HSE06 run on MgTaNbO6 (P-421m) finished: theoretical band gap = 3.84 eV
r2SCAN run on PdPt5 (C2/m, No. 12), (0 1 0)-oriented surface finished: E_surf = 1.91 J/m^2
r2SCAN run on scheelite-type scandium vanadate (I4_1/a, No. 88) finished: net spin moment = 0.00 μ_B/atom
r2SCAN+rVV10 run on thallium(I) perrhenate (TlReO4) (Pbcn, No. 60) finished: theoretical density = 6.84 g/cm3, formation energy with respect to competing phases = 21 meV atom⁻¹, cohesive energy E_c = 5.26 eV per atom; vs measured: TlReO4 (phase not stated): density 6.89 g/cm³
r2SCAN+rVV10 run on CsGa(SeO4)2 (R-3), (0001) surface finished: electron affinity at the semilocal level = 2.06 eV, depth of the valence band maximum below the vacuum level in semilocal DFT = 6.11 eV
r2SCAN run on Rb3Pd9Ge4Si2 (Imma, No. 74) finished: E_form = -0.46 eV per atom
r2SCAN run on Sr2YCu3O7 (Pmmm, No. 47) finished: theoretical density = 5.83 g/cm3, formation energy with respect to competing phases = 19 meV atom⁻¹, cohesive energy E_c = 5.10 eV per atom, D(E_F) = 0.18 per eV per atom
r2SCAN run on paralstonite Ba0.5Ca0.5CO3 finished: net spin moment = 0.00 μ_B/atom
r2SCAN run on Ni4Zn3Sn (C2/m) finished: atomic volume = 12.6 Å³/atom
HSE06 run on KCu2PS4 (P3_221, No. 154) finished: net spin moment = 0.00 μ_B/atom
r2SCAN run on MgAl3 (P6_3/mmc, No. 194) finished: net spin moment = 0.00 μ_B/atom
HSE06 run on BiAuO2 (C2/c, No. 15) finished: theoretical E_g (direct) = 2.76 eV, theoretical band gap including spin-orbit coupling = 2.03 eV, theoretical density = 8.91 g/cm3, formation energy with respect to competing phases = 58 meV atom⁻¹
r2SCAN+rVV10 run on Zn4Sb2Te3 (P222_1, No. 17) finished: net spin moment = 0.00 μ_B/atom
r2SCAN run on CaCoRuSi2 (I-4m2, No. 119) finished: net spin moment = 0.00 μ_B/atom
r2SCAN run on Pd6Zn2Si (P-62m, No. 189), neutral Zn vacancy, Zn-rich finished: formation enthalpy = 2.11 eV
r2SCAN run on BaBeGeO4 (P6_3, No. 173), (10-10)-oriented surface finished: ionization potential = 4.94 eV